Computed values

Within DFT (LDA), Pb substituting for Zr (next to 6 N) in Zr3CN2 in P-3m1 (1 in 12) is found to have a DOS near E$_{F}$ (about ±0.4 eV) of 0.245 states/eV per atom. Substitutional gold on the palladium site (Au$_\text{Pd}$) in Pt$_{5}$PdSi$_{3}$ in C2 (1 in 4) was studied in DFT (PBE), where its DOS near E$_{F}$ (about ±0.4 eV) equals 0.280 states/eV per atom. Within DFT (PBEsol), Hf$_{6}$FeSb$_{2}$ in P$\bar{6}$2m is found to have a DOS near E$_{F}$ (about ±0.4 eV) of 0.785 states/eV per atom. Nb$_{3}$Mo$_{5}$N$_{8}$ in Pmm2 was studied in DFT (PBE), where its DOS near E$_{F}$ (about ±0.4 eV) equals 0.339 states/eV per atom. Within DFT (r2SCAN), an isolated sheet of GeIn$_{2}$Te$_{4}$ is found to have a DOS near E$_{F}$ (about ±0.4 eV) of 0.237 states/eV per atom. Substitutional oxygen on the nitrogen site (O$_\text{N}$) (site 1 of 2) in Ga$_{3}$N$_{2}$As in P3m1 (1 in 8) was studied in DFT (PBEsol), where its DOS near E$_{F}$ (about ±0.4 eV) equals 0.174 states/eV per atom. In$_{2}$Sb$_{2}$Se$_{3}$Te$_{3}$ in Imm2 was studied in DFT (PBEsol), where its DOS near E$_{F}$ (about ±0.4 eV) equals 0.399 states/eV per atom. Substitutional oxygen on the nitrogen site (O$_\text{N}$) in HfZrCN in R3m (1 in 7) was studied in DFT (PBEsol), where its DOS near E$_{F}$ (about ±0.4 eV) equals 0.245 states/eV per atom. Within DFT (LDA), Sn3Si5C4Ge4 in P3m1 is found to have a DOS near E$_{F}$ (about ±0.4 eV) of 0.153 states/eV per atom. Within DFT (PBEsol), TaFe in Pm$\bar{3}$m is found to have a DOS near E$_{F}$ (about ±0.4 eV) of 0.822 states/eV per atom, a spin polarization around the Fermi energy of 56.93 %, a highest spin moment of any atom of 1.081 μB and an enthalpy of mixing ΔH$_{mix}$ with respect to pure Im$\bar{3}$m tantalum and Im$\bar{3}$m iron of -183.8 meV per atom. Within DFT (r2SCAN), As substituting for Si (next to 2 Mo, 5 Si and 3 W) in W2MoSi6 in C2/m (1 in 30) is found to have a DOS near E$_{F}$ (about ±0.4 eV) of 0.113 states/eV per atom. A neutral selenium-on-sulfur antisite defect (Se$_\text{S}$) (site 1 of 3) in Nb$_{2}$S$_{3}$Se in P3m1 (24-atom cell) was studied in GFN1-xTB (tight binding), where its DOS near E$_{F}$ (about ±0.4 eV) equals 0.986 states/eV per atom. Within PBE+D3(BJ), substitutional bismuth on the selenium site (Bi$_\text{Se}$) (next to 2 Ti and 1 Zr) in ZrTiSe$_{4}$ in P2/m (under -1.5% of biaxial strain in the (100) plane, 25% Bi) is found to have a DOS near E$_{F}$ (about ±0.4 eV) of 0.547 states/eV per atom. Hf substituting for Ti in TiWSi4 in F222 (1 in 6) was studied in DFT (PBEsol), where its DOS near E$_{F}$ (about ±0.4 eV) equals 0.342 states/eV per atom. A neutral Ge vacancy in Si2CGe in Pmm2 (32-atom cell) was studied in DFT (LDA), where its DOS near E$_{F}$ (about ±0.4 eV) equals 0.185 states/eV per atom. B2 RuAl in Pm$\bar{3}$m was studied in WC, where its DOS near E$_{F}$ (about ±0.4 eV) equals 0.728 states/eV per atom. Within DFT (PBEsol), TaNbC$_{2}$ in P3m1 is found to have a DOS near E$_{F}$ (about ±0.4 eV) of 0.745 states/eV per atom. Substitutional zinc on the aluminum site (Zn$_\text{Al}$) (site 4 of 5) in TiMoAl$_{10}$ in P312 (1 in 30) was studied in DFT (PBEsol) (remark: doubtful), where its DOS near E$_{F}$ (about ±0.4 eV) equals 0.526 states/eV per atom. Mg$_{2}$CdPI$_{2}$Cl in P4/mmm was studied in LAK, where its DOS near E$_{F}$ (about ±0.4 eV) equals 0.060 states/eV per atom. B substituting for C (site 1 of 4) in Hf2ZrC3 in P2/m (16.7% B) was studied in DFT (PBE), where its DOS near E$_{F}$ (about ±0.4 eV) equals 0.222 states/eV per atom. Within GFN1-xTB (tight binding), substitutional nitrogen on the carbon site (N$_\text{C}$) (site 3 of 5) in MoSi$_{4}$C$_{5}$ in P3m1 (1 in 20) is found to have a DOS near E$_{F}$ (about ±0.4 eV) of 0.310 states/eV per atom. BaAlSi in P$\bar{6}$m2 was studied in DFT (PBEsol), where its DOS near E$_{F}$ (about ±0.4 eV) equals 0.542 states/eV per atom. Ge substituting for Ga in PtHg2GaPb2 in R-3m (1 in 4) was studied in DFT (PBE), where its DOS near E$_{F}$ (about ±0.4 eV) equals 0.399 states/eV per atom. Within DFT (LDA), substitutional tungsten on the chromium site (W$_\text{Cr}$) in C15 NbCr$_{2}$ in Fd$\bar{3}$m (1 in 16) (remark: doubtful) is found to have a DOS near E$_{F}$ (about ±0.4 eV) of 1.037 states/eV per atom. Within DFT (LDA), a neutral sulfur monovacancy (V$_\text{S}$) (site 5 of 7) in Ta$_{3}$NbS$_{7}$Se in P3m1 (36-atom cell) is found to have a DOS near E$_{F}$ (about ±0.4 eV) of 0.602 states/eV per atom. Within DFT (r2SCAN), HfZr$_{3}$N$_{4}$ in Imm2 is found to have a DOS near E$_{F}$ (about ±0.4 eV) of 0.249 states/eV per atom. SrPd$_{2}$As$_{2}$ in I4/mmm was studied in DFT (PBEsol), where its DOS near E$_{F}$ (about ±0.4 eV) equals 0.427 states/eV per atom. Within DFT (PBEsol), substitutional manganese on the nickel site (Mn$_\text{Ni}$) in C15 CaNi$_{2}$ (6.25% Mn) is found to have a DOS near E$_{F}$ (about ±0.4 eV) of 0.773 states/eV per atom, a spin polarization around the Fermi energy of -4.53 %, a cell spin magnetic moment of 3.665 μB and a highest spin moment of any atom of 3.112 μB. Within DFT (PBEsol), MgSi$_{2}$ in R$\bar{3}$m (remark: doubtful) is found to have a DOS near E$_{F}$ (about ±0.4 eV) of 0.240 states/eV per atom. Within DFT (LDA), IrPdSi$_{2}$ in Pmn2$_{1}$ is found to have a DOS near E$_{F}$ (about ±0.4 eV) of 0.198 states/eV per atom. Within DFT (PBEsol), SrCaZrRuO$_{6}$ in I$\bar{4}$ is found to have a DOS near E$_{F}$ (about ±0.4 eV) of 0.298 states/eV per atom, a spin polarization around the Fermi energy of -64.76 % and a highest spin moment of any atom of 1.055 μB. A neutral W-on-Ge antisite in WGe2 in I4/mmm (27-atom cell) was studied in r²SCAN+rVV10, where its DOS near E$_{F}$ (about ±0.4 eV) equals 0.309 states/eV per atom.